WC run on PbCoS2 in #129 finished: density of electronic states g(E) within roughly 0.2 eV on either side of the Fermi level = 0.762 states/eV per atom, spin polarization ratio near the Fermi energy = -24.82 %, maximum site-projected spin moment = 0.434 μ_B
r²SCAN run on Hf2MnS4 in C2/m finished: density of electronic states g(E) within roughly 0.2 eV on either side of the Fermi level = 0.317 states/eV per atom, spin polarization ratio near the Fermi energy = 2.10 %, maximum site-projected spin moment = 4.100 μ_B
r²SCAN run on AgTeS2 in #31, -1% (010) biaxial strain (remark: doubtful: the average over energy may be far from the value at the Fermi level itself, and can even change the other way) finished: density of electronic states g(E) within roughly 0.2 eV on either side of the Fermi level = 0.183 states/eV per atom
HISS+SOC run on La2Cu4P3 in I-4m2 finished: density of electronic states g(E) within roughly 0.2 eV on either side of the Fermi level = 0.303 states/eV per atom
HSE06 run on Cd2Ga2Sn3 in #2 finished: density of electronic states g(E) within roughly 0.2 eV on either side of the Fermi level = 0.420 states/eV per atom
WC run on Tl2PBi in #122, +1.5% shear deformation between [001] and [110] finished: density of electronic states g(E) within roughly 0.2 eV on either side of the Fermi level = 0.140 states/eV per atom
BLYP run on Zr2S3 in #12 finished: density of electronic states g(E) within roughly 0.2 eV on either side of the Fermi level = 0.497 states/eV per atom
LAK run on Hf3PdCoNiAl3 in P-6 finished: density of electronic states g(E) within roughly 0.2 eV on either side of the Fermi level = 0.342 states/eV per atom
r2SCAN+rVV10 run on NiCo3Ge3Si in #146, -2.4% (10-10) biaxial strain finished: density of electronic states g(E) within roughly 0.2 eV on either side of the Fermi level = 0.394 states/eV per atom, E_strain = 15.43 meV/atom, ⟨σ∥⟩ (tension positive) = -9.134 GPa
TPSS run on BaZnGa2Ge in #119 finished: density of electronic states g(E) within roughly 0.2 eV on either side of the Fermi level = 0.298 states/eV per atom
rMS-RPBEl run on SrCaCu2As2 in P-3m1, +1.5% uniaxial strain along [0001] finished: density of electronic states g(E) within roughly 0.2 eV on either side of the Fermi level = 0.117 states/eV per atom
SCAN+rVV10 run on CaInCl6 in Fm-3m finished: density of electronic states g(E) within roughly 0.2 eV on either side of the Fermi level = 1.127 states/eV per atom
PBEsol run on RhCu in #141 finished: density of electronic states g(E) within roughly 0.2 eV on either side of the Fermi level = 1.356 states/eV per atom, average electron speed at the Fermi level = 2.130 10⁵ m/s
HSE06 run on Ag5Pt4Ni in Pmmm, on the lattice of Co5Pt4Ni finished: density of electronic states g(E) within roughly 0.2 eV on either side of the Fermi level = 0.362 states/eV per atom
r²SCAN run on Sr5LaN4 in C2/m (remark: doubtful: the average over energy may be far from the value at the Fermi level itself, and can even change the other way) finished: density of electronic states g(E) within roughly 0.2 eV on either side of the Fermi level = 0.288 states/eV per atom
SCAN run on BaIr in Cmcm finished: density of electronic states g(E) within roughly 0.2 eV on either side of the Fermi level = 0.561 states/eV per atom
PBEsol run on PuSb in P4/mmm finished: density of electronic states g(E) within roughly 0.2 eV on either side of the Fermi level = 2.380 states/eV per atom, average electron speed at the Fermi level = 1.340 10⁵ m/s, spin polarization ratio near the Fermi energy = 81.81 %, maximum site-projected spin moment = 5.268 μ_B, energy relative to the Pm-3m phase = -48.96 meV/atom [observed: PuSb (Fm-3m): ordered moment 0.63 μB (for Pu)]
HSE06 run on ordered FeIr2Ga0.5Al0.5 in #123 finished: density of electronic states g(E) within roughly 0.2 eV on either side of the Fermi level = 0.189 states/eV per atom, spin polarization ratio near the Fermi energy = -11.63 %, maximum site-projected spin moment = 3.705 μ_B
v2-sregTM run on ordered Mo0.5W0.5Co2Ni in #65 finished: density of electronic states g(E) within roughly 0.2 eV on either side of the Fermi level = 1.125 states/eV per atom
optB86b-vdW run on Ti3TaTl2C2 in P3m1, at 3 GPa finished: density of electronic states g(E) within roughly 0.2 eV on either side of the Fermi level = 0.378 states/eV per atom
MGGAC run on Heusler Co2MnGa in Fm-3m, -2.4% uniaxial strain along [110], other dimensions held finished: density of electronic states g(E) within roughly 0.2 eV on either side of the Fermi level = 0.593 states/eV per atom, average electron speed at the Fermi level = 2.338 10⁵ m/s, spin polarization ratio near the Fermi energy = 24.83 %, maximum site-projected spin moment = 3.054 μ_B [observed: unstrained Co2MnGa (L21, Fm-3m): ordered moment 3 μB (for Mn)]
HISS run on Te in #221 finished: density of electronic states g(E) within roughly 0.2 eV on either side of the Fermi level = 0.500 states/eV per atom, average electron speed at the Fermi level = 17.50 10⁵ m/s
vdW-DF-cx run on HfAu4Hg in C2/m finished: density of electronic states g(E) within roughly 0.2 eV on either side of the Fermi level = 0.334 states/eV per atom
TPSS run on ZnBi2 in #164 (remark: doubtful: the cells may differ in a second way, such as a distortion that only some of them made, so their differences needn't come from the stated change) finished: density of electronic states g(E) within roughly 0.2 eV on either side of the Fermi level = 0.495 states/eV per atom